crystal  system  functional  remark  Si-O distance at the transition state (a bond that the reaction forms) [Å]  C-H distance at the transition state (a bond that the reaction forms) [Å]  oxygen–hydrogen separation in the transition state for the bond that breaks [Å]  silicon–carbon separation in the transition state for the bond that breaks [Å]  transition-state imaginary frequency ν‡ (lower limit) [cm^-1]
amorphous SiO2 with 4.1 Si-CH3 per nm²  etch step (*O)3Si(CH3) + H2O(g) → (*O)3Si(OH) + CH4(g) (H2O replacing CH3), at the Si that starts bonded to O at 1.61, O at 1.64, O at 1.66 and C at 1.84 Å, whose 1.84 Å bond breaks, 1.45 nm² cell  r2SCAN+rVV10  one patch of a glass that a learned potential made; one site of one small amorphous model  1.83  1.42  1.17  2.19  1168